DFT results

interstitial oxygen in amorphous indium gallium oxide (In:Ga = 1:1), at a site where it rests at charge 0 as a peroxide ion, with O bonded to Ga at 1.89 Å, In at 2.21 Å, and O bonded to In at 2.15 Å, Ga at 2.27 Å, In at 2.37 Å, Fermi level at the conduction band minimum, against ½O2
functional: HISS
remark: a learned potential made the glass; not checked against measurements, and a related check on crystals missed; a single hole may be bound too weakly; one site in one model
E_f (q = -1): -0.23 eV

Zr(CH3O) adsorbed on Si-terminated ZrSi2(021) (axes c < a < b)
functional: optB88-vdW//rev-vdW-DF2
remark: the same calculation in rev-vdW-DF2 missed its lab check
reaction energy to form it from solid zirconium and gaseous CH4, H2O and H2: -1.42 eV